Crystal & Space group & Case & Functional & Surface energy γ [J/m^2] \\
\hline
hexagonal BaO & P6_3/mmc & (10-10)-oriented surface, 11.7-Å-thick slab & r²SCAN & 0.49 \\
In6PSb5 & C2 & (100) surface, 13.6 Å film & PBEsol & 0.44 \\